{"compound": "CuIrS2", "space_group": "P2/m", "method": "r2SCAN meta-GGA", "energy above hull [meV/atom]": 87, "cohesive energy [eV/atom]": 4.58, "density [g/cm³]": 7.91, "formation energy with spin-orbit coupling [eV/atom]": -0.348}
{"compound": "tetragonal Ba2Pd4AgIn3", "space_group": "P-4m2, No. 115", "method": "r2SCAN meta-GGA", "mean Bader charge (Ba) [e]": 1.30, "mean Bader charge (Pd) [e]": -0.80, "mean Bader charge (Ag) [e]": -0.22, "mean Bader charge (In) [e]": 0.27}
{"compound": "monoclinic Na2Np2HfS6", "space_group": "C2/m, No. 12", "method": "r2SCAN meta-GGA", "mean electron effective mass [electron masses]": 0.49}
{"compound": "tetragonal Ti2TaZn", "space_group": "P4/mmm, No. 123", "method": "r2SCAN meta-GGA", "absorption of a small sphere in water (400 to 700 nm) [μm²/μm³]": 14, "absorption of a small sphere in water (700 to 1350 nm) [μm²/μm³]": 6.2}
{"compound": "tetragonal CaScInGa", "space_group": "P4mm, No. 99", "method": "r2SCAN meta-GGA", "field gradient Vzz (Ga) [×10²¹ V/m²]": 0.59, "field gradient's asymmetry (Ga)": 0.00, "quadrupole coupling size (Ga) [MHz]": 2.43, "highest NQR line (Ga) [MHz]": 1.22}
{"compound": "Mg2Ni5Si4", "space_group": "Fmmm", "method": "r2SCAN meta-GGA", "reflectance (450 nm) [%]": 46, "reflectance (550 nm) [%]": 52, "reflectance (633 nm) [%]": 54, "reflectance (650 nm) [%]": 55}
{"compound": "monoclinic RbTl2UCl8", "space_group": "P2/m, No. 10", "method": "r2SCAN+rVV10", "other spins edge below the valence band top [eV]": 0.00, "other spins edge above the conduction band bottom [eV]": 0.29}
{"compound": "MgSn(CO3)2", "space_group": "R-3", "method": "r2SCAN meta-GGA", "electrons per atom (filled shells, Sn 5s)": 1.9, "band centre from the valence band top (filled shells, Sn 5s) [eV]": -3.61, "electrons per atom (filled shells, Sn 5p)": 0.9, "band centre from the valence band top (filled shells, Sn 5p) [eV]": -4.51, "electrons per atom (filled shells, C 2p)": 1.4, "band centre from the valence band top (filled shells, C 2p) [eV]": -6.97}
{"compound": "tetragonal UAsSe", "space_group": "P4/nmm, No. 129", "method": "r2SCAN meta-GGA", "electrons per atom (filled shells, U 6d)": 2.3, "electrons per atom (filled shells, U 5f)": 3.0, "band centre from the Fermi level (filled shells, U 5f) [eV]": -0.57, "electrons per atom (filled shells, As 4s)": 1.6, "band centre from the Fermi level (filled shells, As 4s) [eV]": -10.77, "electrons per atom (filled shells, As 4p)": 3.3}
{"compound": "tetragonal CaAg2Zn2", "space_group": "I4/mmm, No. 139", "method": "r2SCAN meta-GGA", "permittivity at 633 nm (ε1)": -18, "permittivity at 633 nm (ε2)": 8.5}
{"compound": "Cu5ZnAl", "space_group": "Cmcm", "method": "r2SCAN meta-GGA", "width of hyperbolic range [eV]": 0.00, "mean interband ε2 from 800 to 2500 nm": 41}
{"compound": "tetragonal CsInCl4", "space_group": "I41/a, No. 88", "method": "r2SCAN+rVV10", "mean Bader charge (Cs) [e]": 0.89, "mean Bader charge (In) [e]": 1.70, "mean Bader charge (Cl) [e]": -0.65}
{"compound": "orthorhombic Sc3Co2Ge7", "space_group": "Cmmm, No. 65", "method": "r2SCAN meta-GGA", "electrons per atom (filled shells, Sc 3d)": 1.9, "band centre from the Fermi level (filled shells, Sc 3d) [eV]": -2.27, "electrons per atom (filled shells, Co 3d)": 8.1, "band centre from the Fermi level (filled shells, Co 3d) [eV]": -2.14, "electrons per atom (filled shells, Ge 4s)": 1.4, "band centre from the Fermi level (filled shells, Ge 4s) [eV]": -8.95}
{"compound": "tetragonal ZrTiZnIn", "space_group": "P4mm, No. 99", "method": "r2SCAN meta-GGA", "mean Bader charge (Zr) [e]": 0.93, "mean Bader charge (Ti) [e]": 1.00, "mean Bader charge (Zn) [e]": -1.08, "mean Bader charge (In) [e]": -0.84}
{"compound": "orthorhombic PbV2O6", "space_group": "Pnma, No. 62", "method": "r2SCAN meta-GGA", "hole mass (along c) [m_e]": 1.1, "hole mass (along a) [m_e]": 2.2, "hole mass (along b) [m_e]": 12}
{"compound": "tetragonal UNCl", "space_group": "P4/nmm, No. 129", "method": "r2SCAN meta-GGA", "bulk over shear modulus": 1.78, "longitudinal sound speed [km/s]": 4.11, "transverse sound speed [km/s]": 2.33, "mean sound speed [km/s]": 2.59, "Debye temperature [K]": 293, "minimum lattice thermal conductivity [W/(m K)]": 0.71}
{"compound": "tetragonal MgTi", "space_group": "P4/nmm, No. 129", "method": "r2SCAN meta-GGA", "interband ε2 (3 eV)": 14, "interband ε2 (5 eV)": 6.1}
{"compound": "rhombohedral Cu8ZnIn3", "space_group": "R3m, No. 160", "method": "r2SCAN meta-GGA", "states at the Fermi level [per eV per atom]": 0.31}
{"compound": "Y4CuAg3", "space_group": "P4/mmm", "method": "r2SCAN meta-GGA", "absorption of a small sphere in water (400 to 700 nm) [μm²/μm³]": 33, "absorption of a small sphere in water (700 to 1350 nm) [μm²/μm³]": 7.1}
{"compound": "monoclinic Ag2CuZnF6", "space_group": "P21/c, No. 14", "method": "r2SCAN meta-GGA", "net magnetic moment [μB per atom]": 0.00}
{"compound": "monoclinic NaFeCr2O8", "space_group": "C2/m, No. 12", "method": "r2SCAN+U", "field gradient Vzz (Na) [×10²¹ V/m²]": 0.66, "field gradient's asymmetry (Na)": 0.89, "quadrupole coupling size (Na) [MHz]": 1.67, "highest NQR line (Na) [MHz]": 0.938, "field gradient Vzz (Fe) [×10²¹ V/m²]": 0.37, "field gradient's asymmetry (Fe)": 1}
{"compound": "hexagonal MgHf4GaC2", "space_group": "P-6m2, No. 187", "method": "r2SCAN meta-GGA", "interband ε2 (0.5 eV)": 34, "interband ε2 (0.75 eV)": 34, "interband ε2 (1 eV)": 24, "interband ε2 (1.25 eV)": 18, "interband ε2 (1.5 eV)": 19, "interband ε2 (2 eV)": 12}
{"compound": "tetragonal ZnGaAl2", "space_group": "P4/mmm, No. 123", "method": "r2SCAN meta-GGA", "quadrupole coupling size (Ga) [MHz]": 9.84, "highest NQR line (Ga) [MHz]": 4.92, "field gradient Vzz (Al) [×10²¹ V/m²]": 0.46, "field gradient's asymmetry (Al)": 0.26, "quadrupole coupling size (Al) [MHz]": 1.64, "highest NQR line (Al) [MHz]": 0.487}
{"compound": "trigonal Sr6Rh2Ag", "space_group": "P-31m, No. 162", "method": "r2SCAN meta-GGA", "interband ε2 (0.5 eV)": 34, "interband ε2 (0.75 eV)": 32, "interband ε2 (1 eV)": 32, "interband ε2 (1.25 eV)": 19, "interband ε2 (1.5 eV)": 15, "interband ε2 (2 eV)": 9.7}
{"compound": "orthorhombic CaAu3Bi", "space_group": "Cmcm, No. 63", "method": "r2SCAN meta-GGA", "mean Bader charge (Ca) [e]": 1.49, "mean Bader charge (Au) [e]": -0.68, "mean Bader charge (Bi) [e]": 0.54}
{"compound": "monoclinic BaZnSn2S6", "space_group": "C2/c, No. 15", "method": "HSE06 hybrid DFT", "computed least direct gap [eV]": 2.29, "computed band gap with spin-orbit coupling [eV]": 2.29, "computed least direct gap with spin-orbit coupling [eV]": 2.29}
{"compound": "tetragonal Ti2InSn", "space_group": "P4/mmm, No. 123", "method": "r2SCAN meta-GGA", "net magnetic moment [μB per atom]": 0.00}
{"compound": "monoclinic Y3Rh7As4", "space_group": "C2/m, No. 12", "method": "r2SCAN meta-GGA", "states at the Fermi level [per eV per atom]": 0.59}
{"compound": "hexagonal TiTa4Se8", "space_group": "P63/mmc, No. 194", "method": "r2SCAN meta-GGA", "mean Bader charge (Ti) [e]": 1.55, "mean Bader charge (Ta) [e]": 1.48, "mean Bader charge (Se) [e]": -0.93}
{"compound": "monoclinic Rb3LaPu2S6", "space_group": "C2/m, No. 12", "method": "r2SCAN+rVV10 shifted to the HSE06 gap", "computed onset above band gap [eV]": 0.54, "onset of direct absorption at 10 per μm [eV]": 3.69, "direct absorption at 589 nm [per μm]": 0.00, "efficiency of an ideal solar cell 0.5 μm thick by direct absorption [%]": 7.1}
{"compound": "hexagonal NaCaYH6", "space_group": "P-6, No. 174", "method": "r2SCAN meta-GGA", "electron mass (in the ab plane) [m_e]": 1.6, "electron mass (along c) [m_e]": 0.61}
{"compound": "orthorhombic MgCuAl", "space_group": "Imma, No. 74", "method": "r2SCAN meta-GGA", "states at the Fermi level [per eV per atom]": 0.20}